DFT results

## CaNiAs (space group No. 187)
DFT-r2SCAN results
shear modulus: 42.3 GPa
Young's modulus: 108 GPa
Poisson's ratio σ: 0.28
D_calc: 4.98 g/cm³
incompressibility K: 76.6 GPa
universal anisotropy: 0.35

## La2CdO4 (space group No. 12)
DFT-r2SCAN results
electron occupation of the 5d subshell per lanthanum atom: 1.2
centroid of the occupied La 5d PDOS (E_VBM = 0): -1.90 eV
electron occupation of the 4f subshell per lanthanum atom: 0.2
centroid of the occupied La 4f PDOS (E_VBM = 0): -0.99 eV
electron occupation of the 4d subshell per cadmium atom: 9.9
centroid of the occupied Cd 4d PDOS (E_VBM = 0): -6.90 eV

## Sr8V6O19 (space group C2)
r²SCAN+U shifted to the HSE06 gap results
calculated absorption onset relative to the band gap: 0.60 eV
E_onset (direct absorption, α = 10/μm): 1.92 eV
ideal solar cell efficiency for a 0.5 μm thick absorber with direct absorption only: 15.8 %

## Ca(NH3)2Cl2 (space group No. 74)
r²SCAN+rVV10 results
B/G ratio: 2.41
v_l: 4.29 km s⁻¹
transverse elastic wave velocity v_t: 2.22 km s⁻¹
average elastic wave velocity v_m: 2.49 km s⁻¹
T_D: 315 K
κ_ph,min: 0.88 W/m-K

## RbClF4 (space group No. 15)
DFT-r2SCAN results
conduction-band effective mass: 9.50 m₀

## La5Ag2Au (space group No. 140)
DFT-r2SCAN results
volume: 30.5 Å³/atom

## CaGaAl2 (space group No. 62)
DFT-r2SCAN results
unscreened intraband plasma energy: 3.23 eV
minimum unscreened plasma energy over polarizations: 1.84 eV
first (lowest) plasmon energy: 13.21 eV
solar absorptance of an opaque sample: 44 %
fraction of daylight transmitted by a 10-nm-thick film: 17 %
width of the energy range where the principal components of Re ε differ in sign: 0.11 eV

## TiTa3S6 (space group No. 182)
DFT-r2SCAN results
total magnetic moment per atom: 0.10 μB/atom

## Mg15Zn (space group P-6m2)
DFT-r2SCAN results
⟨q_Bader⟩(Zn): -2.43 e

## Cs2V2O6·H2O (space group No. 57)
DFT-HSE06 results
calculated band gap: 4.70 eV

## (H3O)TcO4 (space group P1)
r²SCAN+rVV10 results
hull distance: 0.0 meV per atom
cohesive energy E_c: 4.35 eV atom⁻¹
D_calc: 3.04 g/cm³

## BaAuSbTe3 (space group No. 11)
DFT-HSE06 results
calculated E_g^dir: 0.90 eV
calculated energy gap including spin-orbit interaction: 0.59 eV
calculated SOC-corrected minimum direct gap: 0.71 eV